Simulation summary

Within ωB97M-V//ωB97X-D3(BJ), gaseous IrMeF2 (name: difluoro(methyl)iridium) (remark: not checked against measurements) is found to have a vertical ionization energy of 9.92 eV, an IE_ad of 9.85 eV, a vertical electron affinity (VEA) of 1.88 eV, an adiabatic electron affinity (AEA) of 2.24 eV and a vertical detachment energy of the anion of 2.46 eV.

The reaction H* → H(g) (desorption of a radical) at a surface Ga atom on otherwise clean GaAs(111)A-2×2 (a neighbouring As bears nothing, 1.66 nm² cell) was studied in r2SCAN+rVV10, where its length of the Ga-H bond before it breaks equals 1.56 Å.

Cl⁻ formation from gaseous TiHCl3 by electron-induced ion-pair dissociation, leaving TiHCl2⁺ was studied in ωB97M-V//ωB97X-D3(BJ) (remark: not checked against measurements; a ground state's spin is unsure), where its 0 K thermochemical threshold energy equals 9.23 eV.

A F_O-H_i pair in zircon-type ZrSiO4 (in its lowest form at each charge) was studied in r²SCAN (remark: not checked against measurements), where its relaxation volume (charge state -1, electron reservoir at the VBM) equals 5.8 Å3 and its relaxation volume (charge state -1, electron reservoir at the CBM) equals 1.3 Å3.

Within r2SCAN+rVV10, perovskite SrTiO3 with 2 Al substituting for Ti and 1 O vacancy per 4 formula units (lowest arrangement found, stress-free, space group P4/mmm) (remark: not checked against measurements) is found to have an average length of the bonds to strontium of 2.708 Å, a minimum bond length around Sr of 2.644 Å, a Sr effective coordination number of 10.9, a Δr_max(Sr) from the ideal site of 0.00 Å, an average length of the bonds to aluminum of 1.834 Å and a minimum bond length around Al of 1.749 Å.

Ga2O3 (gallium oxide) (space group C2/m, No. 12) (β-gallia-type structure, axes b < c < a, β = 104°, in uniaxial strain normal to (100), lateral lattice held) was studied in PBEsol (remark: past the first instability in r2SCAN), where its true stress σ at a tensile strain of 9% equals 13.7 GPa, its true stress σ at a tensile strain of 10.5% equals 13.3 GPa and its true stress σ at a tensile strain of 12% equals 10.6 GPa.

Within RPBE, the Σ57 (227)[1-10] symmetric tilt grain boundary in fcc Cu (remark: not checked against measurements; a lower structure may exist) is found to have an ideal work of separation of 2.20 J m-2.

Within LC-ωPBE, a Si dangling bond back-bonded to three O atoms near the interface of SiO2 on Si0.75Ge0.25(001) strained to Si (3.6 Å into the amorphous SiO2 from interface 2, total charge 0, reaction: Si• + H2 → Si-H + H) (remark: one path at one site in one model; the products have a lower arrangement; the same calculation in HSE06 missed its lab check) is found to have a relative energy of the final state (zero: separated neutral dangling bond and H2 gas molecule) of 0.29 eV.

Within r²SCAN, a Zn atom (bonded to 4 O; 3.27 Å from the defect) at interstitial H (charge -1; as H on metal; nearest metals Zn at 1.6 Å, In at 2.0 Å, Zn at 3.2 Å, Zn at 3.3 Å and In at 3.7 Å) in low-density amorphous structure of InGaZnO4 at 5.53 grams per cubic centimetre (remark: not checked against measurements; a learned potential made the glass; usually not the lowest form at this charge; without the cell's charged background, about 0.2 eV higher per unit of positive charge; with the core hole its sign may differ) is found to have a Zn 1s binding energy shift without final-state effects, relative to the Zn average in the defect-free film of -0.42 eV and a Zn 1s BE shift (initial state only, same atom, defective minus pristine) of -0.10 eV.

Si–Si scission by HF2⁻(aq) at Si(OH)F-Si in a Si(100) cluster model (edge site, H-terminated Si10 cage) (3 further explicit waters, etchant at 1 mol/L, associative path) was studied in LC-ωPBE-D3(BJ)/SMD//B3LYP-D4 (remark: this method missed its lab check), where its ΔG of the reactant complex vs. separated reactants (25 °C) equals 17.3 kJ/mol, its Gibbs energy of activation Δ‡G for TS1 measured from the isolated reactants (formation of the Si-F bond, 25 °C) equals 38.0 kJ/mol, its Gibbs free energy at 25 °C of adduct intermediate Int1 referenced to the infinitely separated reactants equals 13.7 kJ/mol, its Gibbs energy change from the separated reactants to transition state 2 (Si–Si bond scission) at 25 °C equals 58.0 kJ/mol, its Gibbs free energy of the second intermediate (bond cleaved, new group on the central atom) relative to the separated reactants at 25 °C equals 49.8 kJ/mol and its ΔG(TS3, H transfer) vs. separated reactants at 25 °C equals 49.9 kJ/mol.

The reaction Ge2H6(g) → GeH3* + GeH3* (dissociative adsorption; the two halves go to facing atoms of two dimer rows) at whichever two nearby dimer atoms give the lowest path (bare Si and bare Si) on clean Si(001)-2×1 at an in-plane strain of −1.5% (2.29 nm² cell) was studied in rev-vdW-DF2//r2SCAN+rVV10 (remark: not checked against measurements; a state with two lone dangling bonds may have a lower, spin-polarized form), where its energy change on going from the separated reactants to the product equals -1.72 eV.

A Zn atom (neighbours O at 1.88, 1.90, 2.05 and 2.07 Å; nearest metal Zn at 2.76 Å) in a-In–Ga–Zn–O with cation ratio In:Ga:Zn = 3:1:1 (defect-free, quenched sample 2) was studied in LAK ΔSCF on r2SCAN geometries (remark: not checked against measurements; a learned potential made the glass), where its Zn 2p BE shift vs. mean Zn BE of the defect-free film equals -0.15 eV.